PBE0, of the electrons alone, at long wavelengths gives LuZnF5 (C2/c) a n_max − n_min of 0.017 and an optical refractive index of 1.351.

r2SCAN, of the electrons alone, at long wavelengths gives CuTaMoO6 (P21) a n_max − n_min of 0.546 and an optical refractive index of 2.993.

Experimentally, TiO2 (phase not stated) has a refractive index of 2.71 (polymorph). Experimentally, TiO2 (rutile, P42/mnm) has a size of the birefringence of 0.29 (at 589 nm). r2SCANh, of the electrons alone, at long wavelengths predicts that baddeleyite-type TiO2 (P21/c) has a n_max − n_min of 0.117 and an optical refractive index of 2.514.

r2SCAN, of the electrons alone, at long wavelengths gives Y2Zr3O9 (P-1) a n_max − n_min of 0.043 and an optical refractive index of 2.129.

r2SCAN, of the electrons alone, at long wavelengths predicts that ordered Hf0.75Zr0.25O2 (Pnnn) has a n_max − n_min of 0.114 and an optical refractive index of 2.195.

In the lab, WO3 (P21/c) shows a size of the birefringence of 0.42 (single crystal, 298 K, maximum birefringence, modified Chaulnes method) and a refractive index of 2.5 (single crystal, 298 K, mean of principal indices, modified Chaulnes method). r2SCAN+U, of the electrons alone, at long wavelengths predicts that monoclinic WO3 (P21/c) has a n_max − n_min of 0.271 and an optical refractive index of 2.291.

r2SCAN, of the electrons alone, at long wavelengths predicts that SrHgSiS4 (Pnn2) has a n_max − n_min of 0.269 and an optical refractive index of 2.298.

HSE06, of the electrons alone, at long wavelengths gives Pb2TiO3(TeO3) (R3) a n_max − n_min of 0.216 and an optical refractive index of 2.260.

r2SCAN+U, of the electrons alone, at long wavelengths predicts that TiW2O8 (Cm) has a n_max − n_min of 0.103 and an optical refractive index of 2.216.

r2SCAN, of the electrons alone, at long wavelengths predicts that ordered ZnZr0.9375Ti0.0625N2 (P1) has a n_max − n_min of 0.114 and an optical refractive index of 2.626.

As measured, Zn2SiO4 (willemite, R-3) has a size of the birefringence of 0.03 (at 589 nm) and a refractive index of 1.691 (at 589 nm). r2SCAN, of the electrons alone, at long wavelengths predicts that Zn2SiO4 (Fddd) has a n_max − n_min of 0.046 and an optical refractive index of 1.868.

In the lab, Al2TiO5 (orthorhombic, Cmcm) shows a refractive index of 1.98 (at 589 nm, least principal value). r2SCAN, of the electrons alone, at long wavelengths predicts that Al2TiO5 (C2/c) has a n_max − n_min of 0.138 and an optical refractive index of 2.074.

r2SCAN0, of the electrons alone, at long wavelengths predicts that Ba2Hg(BO3)2 (Aea2) has a n_max − n_min of 0.130 and an optical refractive index of 1.654.

r2SCANh, of the electrons alone, at long wavelengths gives TiB2O5 (Amm2) a n_max − n_min of 0.130 and an optical refractive index of 1.761.

r2SCAN, of the electrons alone, at long wavelengths gives La3YGa4O12 (R3c) a n_max − n_min of 0.059 and an optical refractive index of 2.130.

In experiments on Mg2SiO4 (Pnma), the size of the birefringence is 0.035 (forsterite, at 589 nm, gamma minus alpha) and the refractive index is 1.65 (orthorhombic, at 589 nm). r2SCAN, of the electrons alone, at long wavelengths gives alpha-Mg2SiO4 a n_max − n_min of 0.032 and an optical refractive index of 1.651.

r2SCAN, of the electrons alone, at long wavelengths gives ordered K1.5Na0.5BeF4 (P-3m1) a n_max − n_min of 0.007 and an optical refractive index of 1.375.

r2SCAN, of the electrons alone, at long wavelengths predicts that ordered Ba0.5Ca1.5ScTaO6 (Pn-3) has a n_max − n_min of 0.000 and an optical refractive index of 2.093.

r2SCAN, of the electrons alone, at long wavelengths predicts that Ag2Sn2Te3 (R-3m) has a n_max − n_min of 0.605 and an optical refractive index of 5.295.

r2SCAN, of the electrons alone, at long wavelengths gives LiAl2TaN4 (Pmn21) a n_max − n_min of 0.110 and an optical refractive index of 2.211.

r2SCAN, of the electrons alone, at long wavelengths gives BeSiP2 (Pna21) a n_max − n_min of 0.078 and an optical refractive index of 2.951.

r2SCAN, of the electrons alone, at long wavelengths predicts that MgNb2O4 (Pnnm) has a n_max − n_min of 1.372 and an optical refractive index of 2.880.

r2SCAN, of the electrons alone, at long wavelengths predicts that CaMg5Ta2O2N6 (P4bm) has a n_max − n_min of 0.008 and an optical refractive index of 2.616.

HSE06, of the electrons alone, at long wavelengths predicts that K3As4OBr2Cl4F7 (P1) has a n_max − n_min of 0.202 and an optical refractive index of 1.591.

Measurements on Gd2Ti2O7 (Fd-3m) find a refractive index of 2.34 (film, approximate). HSE06, on the structure from r2SCAN, of the electrons alone, at long wavelengths gives pyrochlore Gd2Ti2O7 a n_max − n_min of 0.000 and an optical refractive index of 2.233.

r2SCAN, of the electrons alone, at long wavelengths predicts that B2P2O7F2 (P-3) has a n_max − n_min of 0.099 and an optical refractive index of 1.536.

r2SCAN+U, of the electrons alone, at long wavelengths gives LiAlW2O8 (Cm) a n_max − n_min of 0.264 and an optical refractive index of 2.005.

r2SCANh, of the electrons alone, at long wavelengths gives LaBiAl2O6 (R3) a n_max − n_min of 0.046 and an optical refractive index of 2.195.

HSE06, of the electrons alone, at long wavelengths predicts that wolframite InTaO4 has a n_max − n_min of 0.075 and an optical refractive index of 2.058.

As measured, Al2O3 (corundum, R-3c) has a size of the birefringence of 0.008 (ruby and sapphire varieties). As measured, Al2O3 (sapphire, R-3c) has a refractive index of 1.765 (at 643 nm). r2SCAN, of the electrons alone, at long wavelengths gives theta-Al2O3 a n_max − n_min of 0.010 and an optical refractive index of 1.724.

r2SCANh, of the electrons alone, at long wavelengths predicts that PbSc2O4 (Pnma) has a n_max − n_min of 0.112 and an optical refractive index of 2.301.

HSE06, of the electrons alone, at long wavelengths gives In2Ge2O7 (Fd-3m) a n_max − n_min of 0.000 and an optical refractive index of 2.015.